DFT results

beta-Si₃N₄, Rh incorporated on the Si sublattice, charge -2, spin 3/2, about Cs symmetry by PBEsol on HSE06 geometries => total spin-up minus spin-down population of the N atoms 0.92 electrons, total spin-up minus spin-down population of the Rh atoms 1.86 electrons, total spin-up minus spin-down population of the Si atoms 0.22 electrons
Si-I, defect pair of a N interstitial and S at a substitutional site, charge 0, spin 1/2, about Cs symmetry by DD-PBE0 on HSE06 geometries (remark: the cell is far too small for this state) => total spin-up minus spin-down population of the N atoms 0.00 electrons, total spin-up minus spin-down population of the S atoms 0.04 electrons, total spin-up minus spin-down population of the Si atoms 0.96 electrons
rutile SnO₂, defect pair of Zn incorporated on the Sn sublattice and N incorporated on the O sublattice, charge -2, spin 1/2, about C2v symmetry by DD-PBE0 on HSE06 geometries => total spin-up minus spin-down population of the N atoms 0.94 electrons, total spin-up minus spin-down population of the O atoms 0.07 electrons, total spin-up minus spin-down population of the Sn atoms -0.01 electrons, total spin-up minus spin-down population of the Zn atoms 0.00 electrons